Relaxed structures from a DFT study of these cases:
- interstitial Br in PtAl2 (Fm-3m); Br takes a site of Pt and pushes that atom out
- a neutral Al vacancy in PtAl2 (Fm-3m)
- Br trapped at a vacancy of Al in PtAl2 (Fm-3m)
- a neutral Pt vacancy in PtAl2 (Fm-3m)
- Br trapped at a vacancy of Pt in PtAl2 (Fm-3m)
- Br migration by the interstitial mechanism in PtAl2 (Fm-3m); at rest Br takes a site of Pt and pushes that atom out

They can include metastable forms, forms that only their symmetry keeps from distorting, and reference structures, such as a clean host or a free molecule. Many lattices were held, and may come from another functional. Learned potentials proposed many of the starting structures, and made any amorphous part.

A supercell (64 Al, 1 Br and 32 Pt atoms), relaxed in r2SCAN:
97
Lattice="0 -11.8049 0 -11.8049 0 0 0 0 -11.8049" pbc="T T T"
Pt -2.967 -8.86 -11.777
Pt -8.798 -8.866 -11.724
Al -10.171 -7.145 -10.582
Al -7.281 -10.465 -10.465
Al -1.592 -10.492 -10.491
Al -1.632 -7.208 -10.498
Al -4.517 -10.373 -10.373
Al -7.267 -7.276 -10.399
Al -4.518 -7.342 -10.377
Al -7.383 -1.487 -10.35
Al -10.338 -4.386 -10.316
Al -7.398 -4.418 -10.325
Al -4.423 -4.401 -10.335
Al -1.477 -4.392 -10.311
Al -4.41 -1.489 -10.321
Al -1.472 -1.483 -10.293
Al -10.313 -1.418 -10.316
Br -11.486 -9.096 -9.093
Al -8.767 -8.965 -8.964
Pt -2.968 -11.777 -8.86
Pt -8.796 -11.725 -8.866
Pt -5.999 -8.856 -8.856
Pt -8.858 -5.978 -8.861
Pt -2.976 -5.909 -8.86
Pt -11.8 -2.94 -8.862
Pt -5.916 -2.948 -8.86
Pt -2.98 -8.835 -8.835
Al -10.337 -4.395 -7.408
Al -7.394 -4.426 -7.391
Al -4.429 -4.404 -7.389
Al -1.482 -4.393 -7.407
Al -10.332 -1.487 -7.424
Al -7.402 -1.475 -7.404
Al -4.417 -1.488 -7.394
Al -1.482 -1.497 -7.399
Al -7.266 -10.4 -7.276
Al -4.518 -10.377 -7.342
Al -7.299 -7.3 -7.301
Al -4.531 -7.339 -7.338
Al -1.633 -10.5 -7.207
Al -10.175 -7.152 -7.152
Al -1.633 -7.219 -7.22
Al -10.168 -10.586 -7.142
Pt -8.858 -8.861 -5.979
Pt -2.976 -8.861 -5.909
Pt -0.03 -5.903 -5.903
Pt -2.947 -2.951 -5.903
Pt -8.864 -2.941 -5.919
Pt -0.031 -0.011 -5.89
Pt -5.887 -5.847 -5.847
Pt -5.892 -0.067 -5.846
Al -10.338 -10.316 -4.386
Al -7.399 -10.325 -4.418
Al -4.424 -10.335 -4.401
Al -1.477 -10.312 -4.391
Al -10.337 -7.409 -4.395
Al -7.395 -7.391 -4.426
Al -4.429 -7.39 -4.403
Al -1.481 -7.408 -4.393
Al -10.328 -4.438 -4.438
Al -7.422 -4.424 -4.423
Al -4.398 -4.406 -4.406
Al -1.469 -4.418 -4.418
Al -10.33 -1.464 -4.441
Al -7.405 -1.492 -4.416
Al -4.396 -1.494 -4.399
Al -1.475 -1.489 -4.419
Pt -2.947 -5.904 -2.951
Pt -5.912 -2.963 -2.963
Pt -11.8 -8.862 -2.94
Pt -5.917 -8.86 -2.947
Pt -8.865 -5.92 -2.94
Pt -11.782 -2.949 -2.949
Pt -8.86 0 -2.946
Pt -2.93 -0.004 -2.933
Al -7.383 -10.35 -1.486
Al -4.41 -10.32 -1.488
Al -1.472 -10.293 -1.482
Al -10.332 -7.424 -1.485
Al -7.403 -7.404 -1.474
Al -4.417 -7.395 -1.488
Al -1.483 -7.4 -1.496
Al -10.331 -4.442 -1.463
Al -7.405 -4.417 -1.492
Al -4.396 -4.399 -1.494
Al -1.475 -4.419 -1.488
Al -10.302 -1.477 -1.476
Al -7.39 -1.497 -1.496
Al -4.396 -1.516 -1.516
Al -1.456 -1.483 -1.483
Al -10.313 -10.317 -1.417
Pt -5.892 -5.847 -0.066
Pt -5.862 -0.079 -0.079
Pt -0.031 -5.891 -0.01
Pt -8.86 -2.946 0
Pt -2.93 -2.934 -0.004
Pt -0.017 -0.047 -0.046

A supercell (64 Al, 1 Br and 32 Pt atoms), relaxed in r2SCAN:
97
Lattice="0 -11.8049 0 -11.8049 0 0 0 0 -11.8049" pbc="T T T"
Pt -8.77 -8.767 -11.753
Br -10.536 -10.532 -10.534
Al -7.211 -10.379 -10.38
Al -7.274 -7.272 -10.366
Al -10.381 -7.209 -10.38
Al -4.436 -10.32 -10.323
Al -1.584 -10.327 -10.329
Al -4.414 -7.388 -10.33
Al -1.457 -7.392 -10.335
Al -10.323 -4.435 -10.323
Al -7.39 -4.411 -10.329
Al -4.438 -4.435 -10.3
Al -1.475 -4.429 -10.323
Al -10.328 -1.583 -10.329
Al -7.394 -1.455 -10.336
Al -4.431 -1.474 -10.324
Al -1.515 -1.514 -10.323
Al -8.851 -8.849 -8.85
Pt -2.947 -5.917 -8.851
Pt -5.919 -2.944 -8.851
Pt -0.003 -2.946 -8.851
Pt -2.948 -0.001 -8.851
Pt -8.77 -11.751 -8.768
Pt -11.753 -8.767 -8.769
Pt -5.94 -8.824 -8.824
Pt -8.826 -5.938 -8.824
Al -4.414 -10.33 -7.39
Al -1.456 -10.335 -7.394
Al -4.419 -7.365 -7.365
Al -1.458 -7.379 -7.38
Al -10.332 -4.411 -7.389
Al -7.367 -4.417 -7.365
Al -4.425 -4.422 -7.398
Al -1.475 -4.423 -7.387
Al -10.337 -1.454 -7.394
Al -7.381 -1.455 -7.38
Al -4.424 -1.473 -7.387
Al -1.477 -1.475 -7.384
Al -7.274 -10.364 -7.272
Al -10.367 -7.273 -7.272
Al -7.288 -7.286 -7.285
Al -10.38 -10.379 -7.21
Pt -2.947 -8.852 -5.919
Pt -8.826 -8.824 -5.936
Pt -5.859 -5.858 -5.859
Pt -0.026 -5.871 -5.871
Pt -2.963 -2.961 -5.913
Pt -8.853 -2.945 -5.919
Pt -5.873 -0.024 -5.871
Pt -0.036 -0.033 -5.867
Al -10.325 -10.323 -4.435
Al -7.39 -10.33 -4.411
Al -4.437 -10.301 -4.436
Al -1.475 -10.324 -4.43
Al -10.332 -7.389 -4.411
Al -7.366 -7.364 -4.418
Al -4.424 -7.399 -4.424
Al -1.476 -7.388 -4.424
Al -10.302 -4.435 -4.436
Al -7.4 -4.423 -4.424
Al -4.411 -4.409 -4.411
Al -1.509 -4.43 -4.433
Al -10.326 -1.473 -4.431
Al -7.389 -1.474 -4.423
Al -4.432 -1.508 -4.432
Al -1.496 -1.494 -4.433
Pt -2.964 -5.911 -2.966
Pt -5.913 -2.962 -2.964
Pt -0.001 -2.989 -2.989
Pt -2.99 0 -2.988
Pt -5.919 -8.851 -2.946
Pt -0.004 -8.85 -2.946
Pt -8.852 -5.917 -2.945
Pt -8.851 -0.002 -2.947
Al -10.328 -10.328 -1.584
Al -1.566 -1.565 -1.565
Al -7.394 -10.335 -1.456
Al -4.431 -10.322 -1.474
Al -1.516 -10.322 -1.514
Al -10.337 -7.392 -1.456
Al -7.38 -7.379 -1.457
Al -4.424 -7.385 -1.476
Al -1.477 -7.38 -1.477
Al -10.325 -4.429 -1.473
Al -7.387 -4.422 -1.476
Al -4.432 -4.431 -1.51
Al -1.497 -4.433 -1.496
Al -10.322 -1.515 -1.515
Al -7.382 -1.475 -1.477
Al -4.435 -1.496 -1.495
Pt -0.186 -0.186 -0.187
Pt -2.948 -8.847 -0.003
Pt -5.872 -5.87 -0.026
Pt -0.036 -5.864 -0.034
Pt -2.99 -2.989 0
Pt -8.849 -2.947 -0.003
Pt -5.865 -0.033 -0.034

A supercell (64 Al, 1 Br and 32 Pt atoms), relaxed in r2SCAN:
97
Lattice="0 -11.8049 0 -11.8049 0 0 0 0 -11.8049" pbc="T T T"
Al -7.34 -10.339 -10.354
Al -4.466 -10.34 -10.353
Al -7.353 -7.368 -10.319
Al -4.454 -7.368 -10.319
Al -10.338 -7.337 -10.338
Al -1.468 -7.337 -10.338
Al -10.281 -4.514 -10.28
Al -1.526 -4.514 -10.28
Al -7.369 -4.413 -10.328
Al -4.438 -4.413 -10.328
Al -7.36 -1.478 -10.342
Al -4.447 -1.478 -10.342
Al -10.169 -1.618 -10.169
Al -1.638 -1.619 -10.168
Al -10.113 -10.069 -10.113
Al -1.693 -10.069 -10.113
Pt -8.87 -11.796 -8.87
Pt -2.937 -11.796 -8.869
Pt -0.001 -2.973 -8.869
Pt -5.903 -8.859 -8.831
Pt -0.001 -8.808 -8.816
Pt -8.818 -5.913 -8.817
Pt -2.989 -5.913 -8.817
Pt -5.904 -2.951 -8.844
Al -7.382 -10.353 -7.381
Al -4.425 -10.353 -7.382
Al -10.32 -7.368 -7.352
Al -7.362 -7.384 -7.361
Al -4.445 -7.384 -7.361
Al -1.487 -7.368 -7.353
Al -10.329 -4.413 -7.368
Al -7.368 -4.414 -7.367
Al -4.439 -4.414 -7.367
Al -1.478 -4.413 -7.369
Al -10.343 -1.478 -7.36
Al -7.387 -1.467 -7.387
Al -4.42 -1.468 -7.387
Al -1.464 -1.478 -7.36
Al -10.354 -10.34 -7.34
Al -1.453 -10.34 -7.34
Pt -8.832 -8.859 -5.903
Pt -2.975 -8.859 -5.903
Pt -5.903 -5.892 -5.903
Pt -0.001 -5.877 -5.903
Pt -8.844 -2.951 -5.903
Pt -2.962 -2.951 -5.903
Pt -5.903 -0.014 -5.903
Pt -0.001 -0.026 -5.903
Al -10.354 -10.34 -4.466
Al -1.453 -10.34 -4.466
Al -10.32 -7.368 -4.454
Al -1.487 -7.368 -4.454
Al -7.382 -10.353 -4.425
Al -4.425 -10.352 -4.424
Al -7.362 -7.384 -4.445
Al -4.445 -7.384 -4.445
Al -10.329 -4.413 -4.438
Al -7.368 -4.414 -4.439
Al -4.439 -4.414 -4.438
Al -1.478 -4.413 -4.437
Al -10.342 -1.478 -4.446
Al -7.387 -1.467 -4.419
Al -4.42 -1.468 -4.419
Al -1.464 -1.478 -4.446
Pt -5.904 -8.858 -2.975
Pt -0.001 -8.808 -2.99
Pt -8.818 -5.913 -2.989
Pt -2.989 -5.913 -2.989
Pt -5.903 -2.952 -2.962
Pt -8.869 -11.796 -2.936
Pt -2.938 -11.797 -2.936
Pt 0 -2.973 -2.937
Al -10.113 -10.07 -1.694
Al -1.694 -10.069 -1.693
Al -10.168 -1.619 -1.637
Al -1.638 -1.619 -1.638
Al -7.34 -10.34 -1.452
Al -4.466 -10.339 -1.452
Al -7.353 -7.368 -1.487
Al -4.454 -7.368 -1.487
Al -10.338 -7.337 -1.468
Al -1.468 -7.337 -1.468
Al -10.281 -4.514 -1.526
Al -1.526 -4.514 -1.526
Al -7.369 -4.413 -1.477
Al -4.438 -4.413 -1.477
Al -7.36 -1.478 -1.464
Al -4.447 -1.478 -1.463
Br -0.001 -11.306 -0.002
Pt -8.816 -8.808 0
Pt -2.991 -8.808 0
Pt -5.903 -5.877 0
Pt -0.001 -5.88 0
Pt -8.869 -2.974 0
Pt -2.938 -2.974 0
Pt -0.001 -2.924 0
Pt -5.903 -0.026 -0.001

A supercell (63 Al, 1 Br and 32 Pt atoms), relaxed in r2SCAN:
96
Lattice="0 -11.8049 0 -11.8049 0 0 0 0 -11.8049" pbc="T T T"
Pt -5.91 -11.791 -11.792
Pt -2.965 -8.846 -11.791
Pt -11.79 -5.913 -11.79
Pt -8.843 -2.965 -11.791
Pt -11.724 -11.725 -11.725
Pt -3.029 -3.029 -11.728
Al -10.319 -10.32 -10.319
Al -7.382 -10.322 -10.321
Al -4.431 -10.325 -10.324
Al -1.496 -10.324 -10.323
Al -10.32 -7.384 -10.32
Al -7.376 -7.378 -10.334
Al -4.434 -7.373 -10.321
Al -1.476 -7.379 -10.331
Al -10.323 -4.433 -10.325
Al -7.372 -4.435 -10.321
Al -4.434 -4.435 -10.321
Al -1.454 -4.433 -10.324
Al -10.322 -1.497 -10.324
Al -7.377 -1.475 -10.332
Al -4.431 -1.455 -10.325
Al -1.475 -1.476 -10.227
Pt -2.949 -5.906 -8.85
Pt -5.905 -2.949 -8.85
Pt -2.965 -11.791 -8.845
Pt -5.912 -8.843 -8.842
Pt -0.002 -8.85 -8.849
Pt -8.84 -5.915 -8.842
Pt -11.79 -2.966 -8.846
Pt -8.849 -0.002 -8.849
Al -10.32 -10.321 -7.383
Al -7.376 -10.334 -7.378
Al -4.434 -10.322 -7.373
Al -1.475 -10.332 -7.378
Al -10.333 -7.378 -7.378
Al -7.376 -7.379 -7.378
Al -4.421 -7.379 -7.378
Al -1.476 -7.378 -7.378
Al -10.32 -4.436 -7.374
Al -7.377 -4.423 -7.378
Al -4.435 -4.435 -7.383
Al -1.474 -4.424 -7.379
Al -10.33 -1.477 -7.379
Al -7.378 -1.476 -7.378
Al -4.424 -1.475 -7.378
Al -1.474 -1.476 -7.379
Pt -11.789 -11.792 -5.913
Pt -2.949 -8.851 -5.905
Pt -8.841 -8.843 -5.914
Pt -5.913 -5.914 -5.914
Pt -0.002 -5.907 -5.907
Pt -8.849 -2.951 -5.906
Pt -2.964 -2.965 -5.913
Pt -5.906 -0.003 -5.906
Al -1.473 -1.478 -4.532
Al -10.322 -10.325 -4.433
Al -7.372 -10.321 -4.435
Al -4.435 -10.321 -4.435
Al -1.452 -10.324 -4.433
Al -10.32 -7.374 -4.436
Al -7.377 -7.378 -4.422
Al -4.435 -7.384 -4.435
Al -1.475 -7.379 -4.424
Al -10.32 -4.436 -4.436
Al -7.382 -4.436 -4.436
Al -4.431 -4.432 -4.432
Al -1.496 -4.434 -4.433
Al -10.322 -1.455 -4.432
Al -7.378 -1.476 -4.425
Al -4.432 -1.498 -4.433
Pt -8.842 -11.791 -2.965
Pt -3.029 -11.727 -3.03
Pt -11.789 -8.845 -2.966
Pt -2.965 -5.913 -2.965
Pt -11.726 -3.03 -3.03
Pt -5.911 -2.966 -2.965
Pt -5.906 -8.85 -2.949
Pt -8.85 -5.907 -2.95
Al -10.322 -10.324 -1.497
Al -7.377 -10.331 -1.475
Al -4.431 -10.324 -1.456
Al -1.475 -10.227 -1.475
Al -10.331 -7.379 -1.475
Al -7.377 -7.378 -1.476
Al -4.424 -7.379 -1.475
Al -1.475 -7.379 -1.476
Al -1.474 -4.531 -1.476
Al -10.323 -4.433 -1.454
Al -7.378 -4.425 -1.476
Al -4.431 -4.433 -1.498
Al -10.225 -1.476 -1.476
Al -7.377 -1.476 -1.476
Al -4.529 -1.476 -1.476
Br -1.474 -1.474 -1.475
Pt -8.848 -8.849 -0.001
Pt -5.905 -5.906 -0.002

A supercell (64 Al, 1 Br and 31 Pt atoms), relaxed in r2SCAN:
96
Lattice="0 -11.8049 0 -11.8049 0 0 0 0 -11.8049" pbc="T T T"
Al -7.346 -10.338 -10.338
Al -4.459 -10.339 -10.338
Al -7.378 -7.378 -10.328
Al -4.428 -7.378 -10.329
Al -10.338 -7.347 -10.338
Al -1.468 -7.347 -10.338
Al -10.338 -4.459 -10.338
Al -1.468 -4.46 -10.338
Al -7.378 -4.428 -10.329
Al -4.428 -4.429 -10.329
Al -7.347 -1.469 -10.338
Al -4.459 -1.468 -10.338
Al -10.127 -10.127 -10.127
Al -1.679 -10.127 -10.127
Al -10.128 -1.678 -10.129
Al -1.678 -1.678 -10.129
Pt -5.903 -8.841 -8.841
Pt 0 -8.846 -8.847
Pt -8.841 -5.903 -8.841
Pt -2.965 -5.903 -8.841
Pt -5.903 -2.966 -8.841
Pt -0.001 -2.959 -8.848
Pt -8.847 -0.001 -8.848
Pt -2.959 -0.001 -8.847
Al -7.378 -10.329 -7.378
Al -4.428 -10.329 -7.378
Al -10.328 -7.378 -7.378
Al -7.375 -7.375 -7.375
Al -4.431 -7.375 -7.375
Al -1.478 -7.378 -7.378
Al -10.329 -4.428 -7.378
Al -7.375 -4.432 -7.375
Al -4.431 -4.431 -7.374
Al -1.477 -4.428 -7.378
Al -7.378 -1.478 -7.378
Al -4.428 -1.478 -7.378
Al -10.338 -10.339 -7.347
Al -1.468 -10.339 -7.347
Al -10.338 -1.468 -7.347
Al -1.468 -1.468 -7.347
Pt -8.841 -8.842 -5.903
Pt -2.965 -8.842 -5.903
Pt -5.904 -5.904 -5.903
Pt -0.001 -5.904 -5.903
Pt -8.841 -2.965 -5.903
Pt -2.965 -2.965 -5.903
Pt -5.903 -0.001 -5.903
Pt 0 -0.001 -5.903
Al -10.338 -10.339 -4.459
Al -1.468 -10.339 -4.459
Al -10.338 -1.468 -4.46
Al -1.467 -1.468 -4.459
Al -7.378 -10.329 -4.428
Al -4.428 -10.329 -4.428
Al -10.329 -7.379 -4.428
Al -7.375 -7.376 -4.431
Al -4.431 -7.375 -4.431
Al -1.477 -7.379 -4.428
Al -10.329 -4.429 -4.428
Al -7.375 -4.432 -4.431
Al -4.431 -4.432 -4.432
Al -1.478 -4.429 -4.428
Al -7.378 -1.478 -4.428
Al -4.428 -1.478 -4.428
Pt -5.903 -8.841 -2.965
Pt -0.001 -8.848 -2.958
Pt -8.841 -5.904 -2.965
Pt -2.965 -5.904 -2.965
Pt -5.903 -2.966 -2.966
Pt 0 -2.96 -2.959
Pt -8.848 -0.001 -2.959
Pt -2.959 -0.001 -2.959
Al -10.128 -10.128 -1.677
Al -1.678 -10.129 -1.678
Al -10.127 -1.679 -1.679
Al -1.678 -1.679 -1.678
Al -7.347 -10.339 -1.468
Al -4.459 -10.339 -1.468
Al -7.378 -7.378 -1.478
Al -4.428 -7.378 -1.478
Al -10.338 -7.348 -1.468
Al -1.468 -7.347 -1.468
Al -10.338 -4.46 -1.468
Al -1.468 -4.46 -1.468
Al -7.378 -4.429 -1.478
Al -4.428 -4.429 -1.478
Al -7.346 -1.468 -1.468
Al -4.46 -1.468 -1.468
Pt -8.847 -8.847 0
Pt -2.959 -8.847 0
Pt -5.903 -5.904 -0.001
Pt 0 -5.903 -0.001
Pt -8.847 -2.959 -0.001
Pt -2.959 -2.959 -0.001
Pt -5.903 -0.001 0
Br 0 -0.001 -0.001
